DFT results

1. hydroxylated α-cristobalite SiO2(101) (single silanols, 4.9 OH/nm²), band of the rock of CH3 bonded to C (the lower in wavenumber of 2 such; 4 modes per cell) at the reacting site after the step O-H* + Ru(EtCp)(dmpd) → O-Ru(dmpd)* + EtCpH (dmpd = 2,4-dimethylpentadienyl), in-plane cell area of 1.6 nm²: rev-vdW-DF2 (remark: such values missed their lab check in r2SCAN+rVV10; the product may have lower forms) ω_harm (intensity-weighted mean) 1010 cm-1